First-principles data

We ran r2SCAN+rVV10 on Sr3Ag2S4 (space group P63mc) and found that its formation enthalpy is -1.7 eV atom⁻¹.

When IrKTe2 (space group R-3m) is calculated with r2SCAN+rVV10, the formation enthalpy is -0.6 eV atom⁻¹.

When Tl3Sb3O11 (space group R-3) is calculated with DFT (r2SCAN), the formation enthalpy is -1.2 eV atom⁻¹.

We ran DFT (r2SCAN) on Pb2Hf4C3 (space group C2/m) (spin polarization neglected) and found that its formation enthalpy is -0.8 eV atom⁻¹.